DFT results

| crystal | space group | method | calculated density [g/cm3] | energy relative to competing phases [meV/atom] | atomization energy per atom [eV/atom] |
|---|---|---|---|---|---|
| Ba$_{3}$Co(CN)$_{3}$ | P6$_{3}$/m | r²SCAN | 4.43 | -133 | 5.53 |